Computed values

## SiHF3_ad → SiHF2_ad + F_ad on TiSi2(021) (C49 phase, Si termination, axes b > c > a)
harmonic transition-state theory on rev-vdW-DF2 results
remark: this method missed its lab check on barriers
log10 of the forward rate constant in s⁻¹ (200 °C): 5.8
log10 of the forward rate constant in s⁻¹ (300 °C): 6.7
log10 of the forward rate constant in s⁻¹ (400 °C): 7.4
log10 of the backward rate constant in s⁻¹ (300 °C, per site at unit coverages): 4.6
log10 of the reaction probability per collision from the gas (300 °C): -6.8

## Mo(OH)F4* dissociation into MoF4* and OH* on Mo(110)
harmonic transition-state theory on optB88-vdW//rev-vdW-DF2 results
remark: the same calculation in rev-vdW-DF2 missed its lab check on barriers
log10 of the forward rate constant in s⁻¹ (200 °C): 12.2
log10 of the forward rate constant in s⁻¹ (300 °C): 12.4
log10 of the forward rate constant in s⁻¹ (400 °C): 12.5
log10 of the backward rate constant in s⁻¹ (300 °C, per site at unit coverages): 7.0

## *CHNC(CH3)NC + *O → *CNC(CH3)NC + *OH on Rh(111)
harmonic transition-state theory on rev-vdW-DF2 results
remark: this method missed its lab check on barriers
log10 of the forward rate constant in s⁻¹ (200 °C, per site at unit coverages): -1.0
log10 of the forward rate constant in s⁻¹ (300 °C, per site at unit coverages): 1.6
log10 of the forward rate constant in s⁻¹ (400 °C, per site at unit coverages): 3.4
log10 of the backward rate constant in s⁻¹ (300 °C, per site at unit coverages): 0.0

## CF3C(O)2CHC(O)CF(O)O* dissociation into CF3C(O)2CHCO* and OCFO* on Cu(111)
harmonic transition-state theory on optB88-vdW//rev-vdW-DF2 results
remark: the same calculation in rev-vdW-DF2 missed its lab check on barriers
log10 of the forward rate constant in s⁻¹ (200 °C): 8.5
log10 of the forward rate constant in s⁻¹ (300 °C): 9.4
log10 of the forward rate constant in s⁻¹ (400 °C): 10.1
log10 of the backward rate constant in s⁻¹ (300 °C, per site at unit coverages): -3.3